Calculated properties

HSE06 on r2SCAN geometries predicts that an In atom (bonded to 5 O at 2.03 to 2.25 Å) in amorphous InGaZnO4 of low density (5.53 g/cm³) (defect-free, quenched sample 6) (remark: such values missed their lab check, which had only other elements; a learned potential made the glass) has a quadrupole coupling C_Q of ¹¹⁵In of -242 MHz.
r2SCAN with semicore states gives an In atom (bonded to 5 O at 2.06 to 2.43 Å) in amorphous phase of In-Ga-Zn-O with 2:1:1 cation stoichiometry (quenched structure 3, no defects) (remark: such values missed their lab check, which had only other elements; a learned potential made the glass) a quadrupole coupling C_Q of ¹¹⁵In of 259 MHz.
LAK on r2SCAN geometries predicts that an In atom (bonded to 5 O at 2.04 to 2.46 Å) in amorphous In-Zn oxide (In:Zn = 1:3) (defect-free, quenched sample 2) (remark: such values missed their lab check, which had only other elements; a learned potential made the glass) has a quadrupole coupling C_Q of ¹¹⁵In of -213 MHz.